{"compound": "bare Mo(110)", "system": "surface Mo atom (bonded to H and 10 Mo, and to Si of the adsorbate; level with the adsorbate-free surface's top heavy atom; one of 3 alike) beside intact adsorbed SiH3Cl, coverage 0.89 per nm²", "method": "PBEsol ΔSCF on r²SCAN+rVV10 geometries", "remark": "its lab check passed, but had no case like this; at best metastable, as a reacted form is lower", "core-level Mo 3d5/2 binding energy (from the Fermi level, calibrated to one measured line) [eV]": 227.64, "core-level Mo 3d5/2 binding-energy shift (relative to the substrate's own line) [eV]": -0.26}
{"compound": "clean (100) surface of TiN", "system": "Mo atom (bonded to O and 4 Cl, and to N of the surface) of intact adsorbed MoOCl4, surface coverage 0.86 nm⁻²", "method": "PBEsol ΔSCF on r²SCAN+rVV10 geometries", "remark": "its lab check passed, but had no case like this; partly dissociated, with a bond stretched by over 18%; may be in another magnetic state; its calibration, in a metal, may not carry over; less sure for a transition metal in a compound", "core-level Mo 3d5/2 binding energy (from the Fermi level, calibrated to one measured line) [eV]": 228.61}